According to RPBE//rev-vdW-DF2, adsorbed SiHCl3 → adsorbed SiHCl2 + adsorbed Cl on Ni/Si-terminated NiSi(111) bearing 1.9 Me-amd ligands per nm² (1.54 nm² cell, Me-amd: N,N'-dimethylacetamidinate) (remark: the layer rearranges into a higher form than its reference, and a lower one may exist; the search may have missed a lower arrangement of the layer; the path may rise further; only an estimate, as no saddle converged; the reactant is unbound in this method, so this means little) has a forward activation barrier from the adsorbed reactant of 0.96 eV.

According to rev-vdW-DF2, the reaction SiF* → F* + Si* on Rh(100) (remark: this method missed its lab check) has a forward activation barrier from the adsorbed reactant of 2.11 eV.

According to RPBE//rev-vdW-DF2, bond cleavage in NH3* yielding NH2* and H* on the (211) facet of Ir after preadsorption of 1.6 C5H4Et per nm² (periodic surface cell of 1.82 square nanometres) has a forward activation barrier from the adsorbed reactant of 0.91 eV and an E_a of the reverse step, with the products adsorbed apart as the reference of 1.59 eV.

At the r²SCAN+rVV10//rev-vdW-DF2 level, the reaction AlCl3* → AlCl2* + Cl* on Al-terminated Al3Ta(110) precovered with 7.2 Br per nm² (1.4 nm² cell) (remark: the same calculation in rev-vdW-DF2 missed its lab check on clean surfaces' barriers; the surface itself rearranges; the layer has a lower arrangement that the search missed; may include a further rebuilding of the surface) shows a forward activation barrier from the adsorbed reactant of 0.90 eV.